First-principles data

Formula, Symmetry, Case, Method, Remark, Result
alpha-quartz SiO2, P3221, "Te on O's site, charge +1, spin 1/2, about C1 symmetry", r²SCAN on HSE06 geometries, -, summed spin population Σρ(O) 0.25 electrons; summed spin population Σρ(Si) 0.00 electrons; summed spin population Σρ(Te) 0.75 electrons
monoclinic ZrO2, -, "Zn substituting for Zr (Zn_{Zr}), charge state -1, total spin 1/2, approximate point group C1", HSE06, this charge is never the stable one, summed spin population Σρ(O) 1.03 electrons; summed spin population Σρ(Zn) 0.00 electrons; summed spin population Σρ(Zr) -0.03 electrons